Simulation summary

Compound	Space group	Functional	Intrinsic resistivity at 300 K [μΩ cm]
HfMgPt2Sr	I-4m2	r2SCAN meta-GGA	31.0
Al10MoNb	P312	DFT (PBEsol)	27.5
AgBMgRh2	P4/mmm	r2SCAN meta-GGA	46.0
B4Sc3	Immm	r2SCAN meta-GGA	34.0
RuRh2	I4/mmm	r2SCAN meta-GGA	7.2
GeZr2	P4/nmm	DFT (PBEsol)	32.1
AgPt2Y	I4/mmm	r2SCAN meta-GGA	8.9
Al4NiRh3	P4/mmm	DFT (PBEsol)	9.5